Relaxed structures from a DFT study of interstitial Li at the In core of the 30° Shockley partial in InP (F-43m)

They can include metastable forms and reference structures, such as a clean host or a free molecule. Learned potentials proposed many of the starting structures, and made any amorphous part.

The defect in the dipole's cell (In288LiP288, charge +1), relaxed in r2SCAN:
577
Lattice="22.3452 -20.4671 0.9988 21.172 20.4671 -0.9253 0 0 16.707" pbc="T T T"
P 13.002 9.795 -0.401
P 27.508 9.778 -0.25
In 15.43 10.635 -0.271
In 29.9 10.647 -0.334
In 17.963 3.84 -0.151
P 17.89 6.392 -0.223
P 25.136 6.375 -0.19
In 20.309 7.228 -0.187
In 27.538 7.224 -0.248
P 20.281 9.783 -0.203
In 22.694 10.629 -0.197
P 15.463 13.199 -0.247
P 22.697 13.185 -0.158
In 17.892 14.033 -0.165
In 25.102 14.037 -0.193
In 25.206 3.821 -0.129
P 17.969 16.592 -0.067
P 25.129 16.592 -0.109
In 20.392 17.466 -0.051
In 15.855 0.446 0.039
In 22.932 0.415 0.029
P 13.518 -0.477 0.145
P 18.29 -3.829 0.211
In 20.697 -2.982 0.176
In 27.99 -2.982 0.24
In 13.545 -3.031 0.299
P 30.525 -7.226 0.396
P 32.965 -3.737 0.373
In 11.173 -6.564 0.49
In 32.944 -6.322 0.488
P 11.224 -4.049 0.5
P 8.733 -7.28 0.627
In 6.345 -3.004 0.745
In 35.394 -2.902 0.832
P 6.394 -0.441 0.879
In 4.061 0.472 1
P 42.978 -0.443 1.111
P 35.576 -0.333 1.213
In 40.596 0.43 1.199
P 4.405 3.006 1.251
In 6.858 3.837 1.311
P 6.919 6.393 1.426
P 9.974 -0.636 1.638
In 35.946 3.931 1.557
P 35.968 6.463 1.562
In 9.357 7.209 1.622
P 11.889 2.925 1.723
P 33.522 3.123 1.672
In 31.127 7.304 1.724
P 31.125 9.844 1.741
In 11.792 10.676 1.668
In 14.299 3.83 1.849
P 14.24 6.387 1.768
P 28.752 6.391 1.836
P 16.649 9.791 1.827
In 26.306 10.629 1.846
In 28.802 3.834 1.903
P 21.519 6.378 1.909
In 16.664 7.232 1.856
In 23.929 7.225 1.9
P 23.899 9.78 1.888
In 19.072 10.63 1.886
P 19.092 13.188 1.926
P 26.302 13.184 1.881
In 21.506 14.043 1.941
P 31.245 -0.461 1.991
P 19.177 2.978 1.958
P 26.413 2.969 1.966
In 21.589 3.823 1.974
P 21.567 16.601 2.034
In 23.978 17.468 2.006
P 24.168 -0.442 2.115
In 12.242 0.414 2.148
In 19.341 0.429 2.139
In 26.566 0.415 2.078
P 16.941 -0.424 2.19
P 19.525 -17.479 2.305
In 21.938 -16.614 2.255
P 22.003 -14.058 2.341
In 24.421 -13.208 2.346
In 21.992 -6.39 2.345
P 21.923 -3.835 2.268
In 17.098 -2.977 2.304
In 24.336 -2.993 2.276
In 17.209 -13.18 2.405
P 17.2 -10.631 2.432
P 24.441 -10.65 2.377
In 19.61 -9.788 2.381
In 26.862 -9.806 2.422
P 19.58 -7.234 2.363
P 26.851 -7.247 2.39
P 14.704 -3.844 2.414
P 29.223 -3.841 2.363
In 31.642 -2.963 2.404
In 14.749 -6.399 2.454
In 29.272 -6.399 2.466
In 9.96 -3.1 2.483
In 33.463 0.649 2.46
P 31.724 -10.681 2.566
In 12.371 -9.812 2.574
P 12.353 -7.265 2.615
P 34.159 -7.212 2.603
In 7.529 -6.433 2.724
In 36.589 -6.381 2.82
P 7.557 -3.883 2.782
In 7.825 0.432 2.809
P 36.643 -3.81 2.903
In 39.098 -3.005 3.015
P 2.98 -0.439 3.109
P 39.341 -0.451 3.233
In 0.596 0.438 3.172
In 36.952 0.4 3.32
P 8.133 2.932 3.383
P 37.099 2.973 3.589
P 10.581 6.313 3.733
In 34.77 7.279 3.678
In 10.59 3.729 3.75
In 32.357 3.979 3.828
P 32.345 6.505 3.797
In 12.998 7.218 3.838
P 13.002 9.792 3.776
In 29.918 10.664 3.843
In 27.545 7.241 3.928
P 27.519 9.795 3.926
In 15.425 10.647 3.901
P 15.447 13.214 3.922
P 15.521 2.974 3.975
P 30.023 2.959 3.968
In 17.948 3.821 4.032
In 25.207 3.825 4.048
P 17.883 6.378 3.956
P 25.145 6.38 3.986
In 20.303 7.223 3.992
P 20.284 9.781 3.975
In 22.697 10.633 3.981
P 22.714 13.193 4.018
In 17.876 14.044 4.01
In 25.122 14.052 3.985
In 30.1 0.379 4.12
P 22.808 2.971 4.07
P 17.939 16.604 4.109
P 25.19 16.614 4.066
In 20.362 17.465 4.127
P 27.716 -0.457 4.207
P 20.576 -0.436 4.213
In 15.656 0.429 4.241
In 22.969 0.42 4.195
P 23.128 -17.471 4.341
In 25.551 -16.609 4.346
In 18.325 -16.617 4.407
P 25.626 -14.052 4.439
In 20.799 -13.202 4.436
P 23.203 -7.241 4.441
P 18.313 -3.838 4.385
P 25.556 -3.848 4.384
In 20.715 -2.987 4.352
In 27.974 -3 4.427
P 13.217 -0.432 4.374
P 18.388 -14.057 4.481
In 28.051 -13.207 4.506
P 20.81 -10.645 4.468
P 28.087 -10.645 4.522
In 15.999 -9.794 4.533
In 23.225 -9.798 4.462
P 15.971 -7.244 4.524
In 18.374 -6.391 4.455
In 25.622 -6.403 4.468
In 13.472 -2.983 4.481
P 13.598 -10.65 4.629
In 30.515 -9.796 4.635
P 30.528 -7.222 4.573
P 32.983 -3.729 4.55
In 11.11 -6.355 4.678
In 32.947 -6.317 4.664
P 11.055 -3.765 4.694
P 8.729 -7.252 4.804
In 6.433 -2.998 4.913
In 35.449 -2.973 5.019
P 6.74 -0.438 5.003
In 4.297 0.43 5.143
In 33.593 0.652 5.244
P 42.872 -0.441 5.29
In 40.483 0.431 5.367
P 4.443 2.985 5.417
P 35.846 -0.468 5.471
In 6.882 3.82 5.468
P 6.93 6.382 5.589
In 35.955 3.911 5.696
P 35.976 6.454 5.75
In 9.361 7.208 5.791
In 11.79 10.675 5.844
P 11.837 2.89 5.93
P 33.565 3.117 5.881
P 14.225 6.365 5.949
In 31.135 7.294 5.908
P 31.126 9.836 5.918
In 14.269 3.8 6.037
In 28.806 3.833 6.042
P 28.753 6.39 6.007
In 16.652 7.223 6.029
P 16.643 9.785 5.996
In 26.305 10.622 6.024
P 19.185 2.978 6.133
P 26.414 2.97 6.138
P 21.523 6.376 6.084
In 23.932 7.222 6.074
P 23.899 9.777 6.065
In 19.066 10.628 6.057
P 19.09 13.188 6.091
P 26.296 13.175 6.065
In 21.505 14.045 6.109
P 31.45 -0.391 6.197
In 21.596 3.822 6.151
P 21.571 16.604 6.194
In 23.982 17.479 6.161
P 16.963 -0.434 6.286
P 24.14 -0.446 6.309
In 19.357 0.428 6.274
In 26.526 0.416 6.282
In 21.924 -16.612 6.435
P 19.511 -17.479 6.482
P 21.998 -14.055 6.519
In 24.414 -13.196 6.525
P 19.577 -7.233 6.549
In 21.989 -6.392 6.527
P 14.705 -3.854 6.54
P 21.919 -3.837 6.455
P 29.252 -3.817 6.537
In 17.097 -2.985 6.46
In 24.331 -2.995 6.459
In 17.209 -13.179 6.583
P 17.201 -10.629 6.618
P 24.442 -10.64 6.553
In 19.61 -9.787 6.563
In 26.866 -9.797 6.602
P 26.861 -7.236 6.567
In 14.754 -6.408 6.611
In 29.285 -6.382 6.642
In 31.674 -2.921 6.581
In 12.1 0.406 6.569
P 31.725 -10.684 6.74
In 12.37 -9.82 6.71
P 12.356 -7.273 6.705
P 34.157 -7.217 6.781
In 7.524 -6.45 6.915
In 9.924 -3.1 6.923
In 36.59 -6.402 7.017
P 7.526 -3.904 7.005
P 36.643 -3.842 7.123
In 39.085 -2.996 7.206
P 3.001 -0.425 7.192
In 7.682 0.45 7.235
In 0.605 0.438 7.278
P 39.313 -0.443 7.462
In 36.93 0.456 7.598
P 8.088 2.969 7.585
P 9.931 -0.627 7.748
P 37.101 3.01 7.77
In 10.558 3.748 7.947
P 10.571 6.327 7.912
In 34.758 7.291 7.85
In 32.352 3.915 7.976
P 32.351 6.463 7.973
In 12.992 7.22 8.015
P 13.001 9.793 7.952
In 29.907 10.636 8.022
P 15.55 2.979 8.147
P 29.994 3.001 8.14
P 17.889 6.393 8.129
In 27.545 7.219 8.107
P 20.28 9.784 8.148
P 27.511 9.774 8.104
In 15.43 10.633 8.081
P 15.463 13.196 8.104
In 30.16 0.453 8.228
In 17.962 3.841 8.202
In 25.213 3.819 8.227
P 25.14 6.374 8.165
In 20.308 7.229 8.165
In 22.693 10.63 8.155
P 22.696 13.186 8.193
In 17.888 14.041 8.182
In 25.101 14.037 8.16
P 25.128 16.592 8.243
P 22.808 2.968 8.251
P 17.965 16.599 8.274
In 20.389 17.469 8.299
P 20.529 -0.43 8.399
P 27.774 -0.438 8.352
In 15.855 0.445 8.393
In 22.933 0.415 8.384
P 23.136 -17.474 8.506
In 25.56 -16.612 8.504
In 20.696 -2.982 8.53
P 13.518 -0.478 8.499
In 18.333 -16.612 8.588
P 25.629 -14.055 8.605
In 20.801 -13.2 8.615
P 20.816 -10.643 8.645
In 23.23 -9.795 8.641
P 23.211 -7.238 8.618
In 18.36 -6.385 8.634
In 25.629 -6.395 8.644
P 18.29 -3.83 8.565
P 25.571 -3.838 8.559
In 27.989 -2.983 8.596
P 18.392 -14.054 8.659
In 28.058 -13.22 8.673
P 28.088 -10.655 8.696
In 15.983 -9.788 8.711
P 15.951 -7.233 8.706
P 32.971 -3.744 8.73
In 13.545 -3.032 8.653
P 13.572 -10.623 8.807
In 30.514 -9.802 8.81
P 30.524 -7.228 8.751
In 11.173 -6.566 8.845
In 32.944 -6.327 8.842
P 11.224 -4.051 8.855
P 8.736 -7.289 8.981
In 6.344 -3.003 9.097
In 35.412 -2.937 9.199
P 6.393 -0.44 9.23
In 4.06 0.472 9.349
P 42.963 -0.439 9.456
In 40.573 0.427 9.52
P 35.626 -0.399 9.626
P 4.404 3.006 9.605
In 6.857 3.836 9.665
P 6.918 6.392 9.78
In 35.93 3.896 9.877
P 35.969 6.442 9.918
P 9.974 -0.636 9.991
In 9.357 7.208 9.976
In 11.791 10.673 10.023
P 11.888 2.924 10.076
P 33.524 3.134 10.064
P 14.24 6.387 10.121
In 31.144 7.28 10.074
P 31.13 9.826 10.096
In 14.298 3.83 10.202
P 28.76 6.386 10.191
In 16.664 7.232 10.209
P 16.649 9.79 10.18
P 23.899 9.781 10.24
In 19.071 10.63 10.236
In 26.306 10.628 10.197
P 26.302 13.184 10.233
P 31.258 -0.455 10.344
P 19.177 2.979 10.311
P 26.425 2.969 10.32
In 21.59 3.824 10.326
In 28.82 3.828 10.253
P 21.519 6.378 10.261
In 23.929 7.225 10.251
P 19.091 13.188 10.272
In 21.505 14.043 10.292
In 26.568 0.415 10.434
P 21.567 16.602 10.383
In 23.978 17.469 10.357
P 16.941 -0.424 10.544
P 24.17 -0.441 10.47
In 12.242 0.414 10.502
In 19.341 0.43 10.493
In 21.937 -16.615 10.608
P 21.923 -3.835 10.622
In 24.336 -2.992 10.63
In 33.506 0.657 10.628
P 19.529 -17.481 10.656
P 22.004 -14.058 10.694
In 24.421 -13.207 10.7
P 24.442 -10.649 10.731
In 19.609 -9.789 10.735
P 19.579 -7.234 10.717
P 26.852 -7.246 10.744
In 21.991 -6.39 10.698
P 29.228 -3.838 10.717
In 17.097 -2.977 10.658
In 17.201 -13.185 10.756
P 17.199 -10.634 10.786
In 26.863 -9.806 10.776
In 14.748 -6.401 10.807
In 29.274 -6.397 10.819
P 14.704 -3.845 10.768
In 9.959 -3.1 10.836
In 31.647 -2.958 10.754
P 31.724 -10.683 10.92
In 12.371 -9.816 10.928
P 12.353 -7.267 10.97
P 34.16 -7.216 10.959
In 7.529 -6.434 11.074
P 7.556 -3.883 11.134
In 36.595 -6.402 11.181
In 7.823 0.432 11.161
P 36.658 -3.839 11.269
In 39.107 -3.014 11.368
P 2.981 -0.439 11.457
In 0.597 0.438 11.512
P 39.371 -0.462 11.588
In 36.984 0.374 11.697
P 8.132 2.932 11.736
P 37.1 2.958 11.926
In 34.772 7.272 12.022
In 10.589 3.728 12.104
P 10.581 6.312 12.086
P 13.002 9.79 12.13
In 32.366 3.968 12.185
P 32.349 6.497 12.169
In 12.997 7.216 12.192
In 29.917 10.665 12.188
P 15.521 2.974 12.328
P 30.028 2.962 12.335
P 17.883 6.378 12.309
P 25.144 6.381 12.337
In 20.302 7.224 12.344
In 27.545 7.241 12.276
P 20.283 9.782 12.326
P 27.519 9.795 12.277
In 15.427 10.639 12.259
In 22.696 10.634 12.332
P 15.452 13.204 12.285
In 25.121 14.052 12.336
P 22.807 2.971 12.422
In 17.948 3.821 12.385
In 25.207 3.825 12.396
P 22.712 13.193 12.37
In 17.881 14.032 12.362
P 25.189 16.614 12.418
In 22.969 0.42 12.548
In 30.115 0.383 12.477
P 17.951 16.59 12.457
In 20.371 17.461 12.48
P 27.727 -0.454 12.56
P 20.576 -0.436 12.566
In 15.656 0.429 12.595
P 23.127 -17.471 12.696
In 25.549 -16.608 12.7
P 18.313 -3.838 12.739
P 25.557 -3.846 12.737
In 20.715 -2.987 12.705
P 13.217 -0.432 12.728
In 18.321 -16.621 12.751
P 18.388 -14.061 12.831
P 25.626 -14.052 12.793
In 20.798 -13.204 12.787
P 20.81 -10.646 12.821
In 23.225 -9.798 12.815
P 23.203 -7.241 12.795
In 18.374 -6.392 12.808
In 25.623 -6.402 12.821
In 13.472 -2.983 12.834
In 27.975 -2.998 12.779
In 28.051 -13.206 12.86
P 28.088 -10.644 12.876
In 15.999 -9.795 12.885
P 15.971 -7.245 12.878
P 30.53 -7.22 12.927
P 32.988 -3.725 12.903
P 13.599 -10.655 12.983
In 30.516 -9.795 12.988
In 11.11 -6.355 13.03
In 32.949 -6.313 13.017
P 11.054 -3.765 13.048
P 8.728 -7.252 13.155
In 6.432 -2.997 13.265
In 35.458 -2.975 13.368
P 6.738 -0.438 13.355
In 33.582 0.628 13.42
In 4.295 0.43 13.494
P 42.901 -0.446 13.642
In 40.522 0.431 13.7
P 35.844 -0.465 13.838
P 4.443 2.985 13.771
In 6.882 3.82 13.822
P 6.93 6.382 13.943
In 35.964 3.907 14.022
P 35.977 6.447 14.101
In 9.362 7.209 14.144
In 11.791 10.676 14.197
P 11.837 2.89 14.284
P 33.573 3.079 14.277
P 14.226 6.364 14.303
In 31.121 7.314 14.251
P 31.122 9.851 14.27
In 14.269 3.799 14.391
In 28.791 3.839 14.389
P 21.521 6.377 14.437
P 28.747 6.396 14.361
In 16.653 7.22 14.384
In 23.931 7.223 14.425
P 16.645 9.782 14.354
P 23.898 9.778 14.417
In 19.068 10.625 14.413
In 26.304 10.623 14.374
P 19.093 13.185 14.448
P 26.295 13.177 14.417
P 19.184 2.978 14.485
P 26.405 2.969 14.49
In 21.595 3.823 14.502
In 21.507 14.043 14.464
In 23.984 17.479 14.516
P 16.963 -0.434 14.64
P 31.479 -0.377 14.553
In 19.357 0.428 14.627
In 26.53 0.415 14.632
P 21.574 16.602 14.55
P 24.142 -0.446 14.661
P 19.505 -17.48 14.834
In 21.921 -16.612 14.789
P 21.919 -3.838 14.808
In 17.097 -2.985 14.814
In 24.331 -2.995 14.811
P 21.997 -14.056 14.871
In 17.21 -13.183 14.931
In 24.413 -13.197 14.878
P 24.442 -10.64 14.907
In 19.61 -9.789 14.915
P 19.577 -7.235 14.902
P 26.862 -7.235 14.921
In 21.989 -6.392 14.88
P 14.705 -3.853 14.893
P 29.254 -3.814 14.889
In 31.673 -2.91 14.929
In 12.1 0.406 14.923
P 17.2 -10.632 14.971
In 26.866 -9.796 14.956
In 14.754 -6.407 14.964
In 29.286 -6.379 14.995
P 31.726 -10.683 15.094
In 12.37 -9.817 15.059
P 12.356 -7.271 15.057
P 34.157 -7.214 15.134
In 7.523 -6.448 15.265
In 9.923 -3.099 15.277
In 36.591 -6.4 15.373
P 7.525 -3.902 15.357
P 36.644 -3.835 15.481
P 3.008 -0.426 15.548
In 39.099 -3.037 15.558
In 0.614 0.439 15.636
In 7.68 0.45 15.589
P 39.415 -0.487 15.816
In 37.072 0.385 15.915
P 8.088 2.969 15.939
P 9.93 -0.626 16.102
P 37.076 2.976 16.125
In 34.765 7.3 16.194
In 10.558 3.748 16.301
In 32.292 3.985 16.326
P 10.572 6.327 16.265
P 32.344 6.508 16.324
Li 34.464 1.712 16.418
In 12.993 7.221 16.369
P 15.55 2.979 16.501
P 29.972 3.006 16.494
In 30.166 0.457 16.575
P 22.803 2.968 16.603
P 27.779 -0.434 16.704
P 20.529 -0.431 16.752
P 23.136 -17.473 16.86
In 18.327 -16.62 16.943
In 25.561 -16.611 16.858
P 25.571 -3.837 16.912
P 18.385 -14.062 17.012
P 25.629 -14.055 16.958
In 20.798 -13.206 16.968
In 28.059 -13.219 17.026
P 28.088 -10.654 17.05
P 20.813 -10.648 16.999
In 23.228 -9.797 16.995
P 23.211 -7.24 16.971
In 18.361 -6.385 16.987
In 25.629 -6.395 16.996
In 15.985 -9.785 17.062
P 15.952 -7.232 17.059
P 13.572 -10.617 17.158
In 30.514 -9.801 17.163
